First-principles data

| Compound | Symmetry | Case | Method | Remark | Dissociation barrier of adsorbed NH3 (r2SCAN) [eV] | Energy of the NH3 dissociation transition state with the r2SCAN functional [eV] |
|---|---|---|---|---|---|---|
| Sr3Yb2As3 | P63/mcm, no. 193 | (10-10) surface | r2SCAN | on the Sr side of (10−10), next to Yb | 0.46 | -0.26 |